Simulation summary

Li3Ge4Cl11 (C2, monoclinic) (gap: HSE06, wavelength: 589, thickness: 500) was studied in r2SCAN+D4 with independent particles and HSE06's gap, where its spread of the absorption onset energy E_onset between polarisations equals 0.72 eV, its α(589 nm) equals 0.00 per μm, its high-frequency dielectric constant ε_∞ in the independent-particle approximation equals 4.01 and its constringence equals 10.7.

Rb2TeI4Cl2 (I4/mmm) (gap: HSE06, wavelength: 589, thickness: 500) was studied in r2SCAN with independent particles and HSE06's gap, where its spread of the absorption onset energy E_onset between polarisations equals 0.02 eV, its α(589 nm) equals 0.00 per μm, its theoretical maximum solar cell efficiency for a film 500 nm thick equals 11.0 % and its high-frequency dielectric constant ε_∞ in the independent-particle approximation equals 5.25.

Within r2SCAN with independent particles and HSE06's gap, the potassium copper gold arsenide K3CuAu2As2 (C2/m, monoclinic) (gap: HSE06, wavelength: 589, thickness: 500) is found to have a spread of the absorption onset energy E_onset between polarisations of 1.00 eV, an α(589 nm) of 7.21 per μm, a theoretical maximum solar cell efficiency for a film 500 nm thick of 27.1 % and a high-frequency dielectric constant ε_∞ in the independent-particle approximation of 8.04.

the cesium lithium beryllium chloride CsLiBe2Cl6 (P1, triclinic) (gap: G0W0, wavelength: 157, thickness: 500) was studied in r2SCAN+rVV10 with independent particles and G0W0's gap, where its spread of the absorption onset energy E_onset between polarisations equals 0.12 eV, its α(157 nm) equals 0.00 per μm, its high-frequency dielectric constant ε_∞ in the independent-particle approximation equals 2.55 and its constringence equals 77.9.

Within r2SCAN with independent particles and HSE06's gap, NbSe2Br2 (C2/m) is found to have a spread of the absorption onset energy E_onset between polarisations of 1.07 eV.

Within r2SCAN+rVV10 with independent particles and HSE06's gap, the rubidium zinc oxide Rb2ZnO2 (I4/mmm, tetragonal) (gap: HSE06, wavelength: 291, thickness: 500) is found to have a spread of the absorption onset energy E_onset between polarisations of 0.03 eV, an α(291 nm) of 0.35 per μm, a high-frequency dielectric constant ε_∞ in the independent-particle approximation of 2.89 and a constringence of 25.8.

the barium lead sulfide Ba3Pb5S8 (R3m, rhombohedral) (gap: own, wavelength: 589, thickness: 500) was studied in r2SCAN+rVV10 with independent particles and r2SCAN+rVV10's gap, where its spread of the absorption onset energy E_onset between polarisations equals 0.15 eV, its α(589 nm) equals 3.15 per μm, its theoretical maximum solar cell efficiency for a film 500 nm thick equals 23.8 % and its high-frequency dielectric constant ε_∞ in the independent-particle approximation equals 8.21.

ordered GeI0.5Cl1.5 (Pm, monoclinic) (gap: HSE06, wavelength: 589, thickness: 500) was studied in r2SCAN with independent particles and HSE06's gap, where its spread of the absorption onset energy E_onset between polarisations equals 1.30 eV, its theoretical maximum solar cell efficiency for a film 500 nm thick equals 25.4 % and its high-frequency dielectric constant ε_∞ in the independent-particle approximation equals 4.33.